TiNb2TaC4 (P2/m), neutral V_Ta defect, 32-atom cell, from the pure elements | DFT-r2SCAN | ΔEf: 5.32 eV
HfZrSi2O8 (I-4m2), neutral Si vacancy (site 1 of 2), 36-atom cell, from the pure elements | DFT-PBEsol | ΔEf: 15.32 eV
ferroelectric LiNbO3 (R3c), neutral O interstitial, 40-atom cell, from the pure elements | MACE-MPA-0 (machine-learned potential) | ΔEf: 1.39 eV
α-PbO2-type SnO2, neutral V_Sn defect, 48-atom cell, O-rich | MACE-MPA-0 (machine-learned potential) | ΔEf: 5.18 eV
Ta6CN2 (P-31m), neutral C_N defect, 27-atom cell, from the pure elements | DFT-PBE | ΔEf: 0.89 eV
willemite-II Si3N4 (I-43d), neutral Si_N defect, 28-atom cell, Si-rich | rSCAN (remark: doubtful: it includes the strain energy of another functional's geometry) | ΔEf: 6.03 eV
InSb (Cmcm), neutral V_Sb defect (next to 6 In), 24-atom cell, Sb-rich | PET-OMat-S (machine-learned potential) | ΔEf: 0.58 eV
TiNbC2 (R-3m), neutral V_C defect, 28-atom cell, from the pure elements | DFT-r2SCAN (remark: doubtful: it includes the strain energy of another functional's geometry) | ΔEf: 0.52 eV
Rh3Al (P63/mmc), neutral V_Rh defect, 24-atom cell, Rh-rich | DFT (LDA) (remark: doubtful: it includes the strain energy of another functional's geometry) | ΔEf: 2.02 eV
BaSrNb2O6 (Cmmm), neutral H_i defect, 30-atom cell, from the pure elements | MACE-MPA-0 (machine-learned potential) | ΔEf: 1.19 eV
3R graphite (C), neutral Li_i defect, under -0.75% of biaxial strain in the (0001) plane, 32-atom cell, from the pure elements | DFT (LDA) (remark: doubtful: it includes the strain energy of another functional's geometry) | ΔEf: -0.13 eV
hexagonal InGaO3 (P63/mmc), neutral In vacancy, 30-atom cell, from the pure elements | DFT-PBEsol | ΔEf: 9.12 eV
2H-SiC (P63mc), neutral Si vacancy, 36-atom cell, C-rich | PET-OMat-S (machine-learned potential) | ΔEf: 7.10 eV
Ga4PAsSb2 (P1), neutral V_As defect, 32-atom cell, from the pure elements | WC (remark: doubtful: it includes the strain energy of another functional's geometry) | ΔEf: 2.07 eV
Sr2CrO4Cl (Pbcm), neutral O vacancy (site 2 of 2), 32-atom cell, from the pure elements | DFT-r2SCAN (remark: doubtful) | ΔEf: 4.34 eV
Se (P3121), neutral O_i defect, 27-atom cell, from the pure elements | PBE+D3(BJ) | ΔEf: 0.06 eV